First-principles data

At the r²SCAN level, interstitial Mn (Mn_{i}) in GaAl7N8 in Cm, monoclinic (an ordered alloy) (remark: a lower state may be missing) shows a local moment on the Mn atom (charge +3, in its PAW sphere) of 1.79 μB, a local moment on the Mn atom (charge 0, in its PAW sphere) of 2.66 μB and a local moment on the Mn atom (charge -2, in its PAW sphere) of 2.74 μB.
According to RPBE//rev-vdW-DF2, the reaction Ni(CH2CHCH)* → Ni* + CH2CHCH* on Ni-terminated δ-Ni2Si(100) (axes b < a < c) precovered with 8.6 SiCl per nm² (1.05 nm² cell) (remark: this method puts whole depositions too far uphill; the layer rearranges into a higher form than its reference, and a lower one may exist; the layer rearranges into a lower form than its reference; the surface itself rearranges; the layer has a lower arrangement that the search missed) has a reaction energy (each species adsorbed separately) of 1.75 eV.
According to RPBE at r2SCAN's lattice, S on C's site next to interstitial C in 4H-SiC in P63mc (4H polytype, charge +1, C1 symmetry, local vibrational mode: the 2nd highest of 2 found about its light atoms, mainly a stretch of Si-C) (remark: may lie within the host's longitudinal optical band) has a harmonic wavenumber of 958 cm-1.
According to r²SCAN, a Ga atom (bonded to 4 O; 2.52 Å from the defect) at interstitial H (charge +1; as a hydroxyl; nearest metals Ga at 2.5 Å, In at 2.6 Å, Ga at 2.6 Å, In at 2.6 Å and Ga at 2.7 Å) in amorphous In-Ga oxide (In:Ga = 1:5) (remark: such values missed their lab check; a learned potential made the glass) has a quadrupole coupling C_Q of ⁷¹Ga of 22.1 MHz and a field-gradient asymmetry η of 0.23.
According to HISS, a Cr atom occupying a Mg lattice site (Cr_{Mg}) in magnesium oxide (MgO) (net spin 3 μB at charge +1 and 4 μB at charge 0) (remark: this method missed its lab check) has a transition level above valence band (+1/0) of 4.89 eV and a transition level below conduction band (+1/0) of 2.92 eV.
At the r²SCAN level, C on Ge's site next to Ga on Ge's site in diamond-cubic Ge in Fd-3m (at the measured lattice, charge -1, C3v symmetry, local vibrational mode: the 2nd highest of 2) shows a harmonic wavenumber of 520 cm-1, a harmonic wavenumber (64-site cell, one k-point) of 528 cm-1 and a harmonic wavenumber (¹³C in place of ¹²C at the defect's C) of 501 cm-1.
According to transition-state theory on r2SCAN+rVV10, the reaction As-As + HF → As-F + H-As of one molecule with one As-As bond in amorphous As2Se3 (at one 2.52 Å bond picked as typical, with the attacked As bonded to 2 Se and 1 As, and the leaving As to 2 Se and 1 As at angles of 93° and 106° to the bond) (remark: not checked against measurements; a learned potential made the glass; the highest of 3 saddles; a higher saddle may lie on the way; no tunnelling or back reaction) has a log10 of the prefactor in s⁻¹ (including the zero-point term, 25 °C) of 14.4, a log10 of the rate constant in s⁻¹ (once the molecule is beside the bond, 400 °C) of 2.6, a log10 of the rate per bond in s⁻¹ (in equilibrium with the gas at 1 bar, 400 °C) of -3.8, a log10 of the prefactor in s⁻¹ (including the zero-point term, 400 °C) of 13.6, a log10 of the rate constant in s⁻¹ (once the molecule is beside the bond, 900 °C) of 7.1 and a log10 of the rate per bond in s⁻¹ (in equilibrium with the gas at 1 bar, 900 °C) of 0.6.
At the rev-vdW-DF2 level, an ordered monolayer of the phosphonic acid C11H23O3P (R-PO(OH)2 → RPO3H* + ½ H2, R = undec-10-enyl) on clean Ag(111) (3.97 molecules per nm², 2 per cell) (remark: not checked against measurements) shows a reaction energy per molecule (from the uncoated surface and the gas, negative if favourable) of -1.93 eV, a reaction energy per area (from the uncoated surface and the gas, negative if favourable) of -7.6 eV/nm² and a work function of the uncoated surface of 4.80 eV.
At the ωB97M-V//ωB97X-D3(BJ) level, gaseous Hf(NiPr2)(OMe)3 (name: (diisopropylamido)trimethoxohafnium) (remark: not checked against measurements; the ion is at best metastable) shows an adiabatic electron affinity of -0.74 eV and an anion vertical detachment energy of 0.37 eV.
At the PBEsol on HSE06 geometries level, Si on Hf's site next to W on Hf's site in HfZrO4 in Pc (polar orthorhombic phase, Hf and Zr in alternate (001) planes, charge +1, spin 1/2, about C1 symmetry, nucleus: O with 1 W at 1.87 Å and 2 Zr at 2.09 to 2.16 Å, 1.87 Å from the atom with the most spin) shows an isotropic ¹⁷O hyperfine coupling a of 2.91 MHz, an axial ¹⁷O hyperfine coupling b (A∥ = a + 2b) of -3.40 MHz, a quadrupole coupling eQVzz/h of ¹⁷O of 2.50 MHz and a net spin on the atom (in its Voronoi cell) of 0.018 electrons.
At the PBEsol (partly with r2SCAN force constants) + T-matrix and Boltzmann transport level, a Mn atom occupying an In lattice site (Mn_{In}) in bixbyite indium oxide in Ia-3, cubic (C2-symmetric In site, charge +1, 3 unpaired electrons, no free-carrier scattering, 1e20 defects/cm³) (remark: the same calculation in r2SCAN missed its lab check on dopants that give free carriers; leaves out scattering by the defect's spin or reorientation) shows a mean phonon-defect scattering rate from the mass change alone (0.5 THz) of 0.0046 ns⁻¹, a mean phonon-defect scattering rate from the mass change alone (1 THz) of 0.070 ns⁻¹, a mean phonon-defect scattering rate from the mass change alone (1.5 THz) of 0.35 ns⁻¹, a mean phonon-defect scattering rate from the mass change alone (2 THz) of 1.1 ns⁻¹, a mean phonon-defect scattering rate from the mass change alone (3 THz) of 5.9 ns⁻¹ and a mean phonon-defect scattering rate from the mass change alone (4 THz) of 22 ns⁻¹.
At the B3LYP-D4/C-PCM level, the transition state in the aqueous oxidation of the Ge-Ge bond of GeH2(OH)-GeH3 (a cluster model of germanium) by H2O2 with F⁻ (3 further explicit waters, etchant at 1 mol/L, its parts already together, one-step oxidation; at this point: 2 Ge-O bonds form, Ge-Ge breaks, O-O breaks and H transfer) shows a Ge-Ge distance (bond to the leaving group) of 2.604 Å, a magnitude of the imaginary frequency of 489 cm-1, a Ge-O distance (forming bond) of 1.910 Å and an angle between the forming bond and the bond to the leaving group of 67 degrees.